Computed values

We ran PBEsol+U on AuCuBeSiSe4 in I-4 (remark: doubtful: the cell and its end members may not have kept one structure) and found that its energy of mixing from BeCu2SiSe4 and BeAu2SiSe4 in the I-42m structure is 2.508 meV/atom.